monoclinic Cu<sub>2</sub>Pd<sub>5</sub>(100) slab (No. 12), film thickness 5.5 Å; PBE; density of states N(E) averaged over approximately E<sub>F</sub> ± 0.2 eV: 1.438 states/eV per atom
orthorhombic MoNiPt(100) slab (No. 44), film thickness 4.0 Å; LDA; density of states N(E) averaged over approximately E<sub>F</sub> ± 0.2 eV: 1.234 states/eV per atom